First-principles data

Ni(acac)2 adsorbed on Al/Ni-terminated NiAl(110) precovered with 11.0 H per nm², 1.64 nm² cell, acac: acetylacetonate
functional: rev-vdW-DF2
d_min(Ni_ads-Ni_surf): 2.63 Å
shortest Ni–Al bond length between adsorbate and surface: 2.69 Å
shortest O–Al bond length between adsorbate and surface: 1.92 Å
longest intra-adsorbate C-C bond length: 1.51 Å
longest Ni–O bond in the adsorbed species: 2.04 Å
longest C–O bond in the adsorbed species: 1.32 Å